At the r2SCAN meta-GGA level, FePSe (Pmn21, no. 31) shows a Fe 3d orbital occupancy per atom of 6.9, a DOS-weighted average of E − EF over occupied Fe 3d states of -2.34 eV, a P 3p orbital occupancy per atom of 3.4, a DOS-weighted average of E − EF over occupied P 3p states of -4.13 eV, a Se 4p orbital occupancy per atom of 4.3 and a DOS-weighted average of E − EF over occupied Se 4p states of -4.75 eV. According to r2SCAN meta-GGA, LiRh2Zn3 (Cmmm) has a Rh 4d orbital occupancy per atom of 8.8, a DOS-weighted average of E − EF over occupied Rh 4d states of -2.21 eV, a Zn 3d orbital occupancy per atom of 10 and a DOS-weighted average of E − EF over occupied Zn 3d states of -7.14 eV. According to r2SCAN meta-GGA, FeRuRh6 (P4/mmm, no. 123) has a Fe 3d orbital occupancy per atom of 6.4, a DOS-weighted average of E − EF over occupied Fe 3d states of -3.67 eV, a Ru 4d orbital occupancy per atom of 7.1, a DOS-weighted average of E − EF over occupied Ru 4d states of -3.17 eV, a Rh 4d orbital occupancy per atom of 8.2 and a DOS-weighted average of E − EF over occupied Rh 4d states of -3.11 eV. At the r2SCAN+rVV10 level, C4H8Cl2O2Sn (P21/c) shows a Sn 5s orbital occupancy per atom of 1.1, a Sn 5s-band center vs. VBM (occupied states) of -5.96 eV, a Sn 5p orbital occupancy per atom of 1.4, a Sn 5p-band center vs. VBM (occupied states) of -3.45 eV, a H 1s orbital occupancy per atom of 0.8 and a H 1s-band center vs. VBM (occupied states) of -5.60 eV.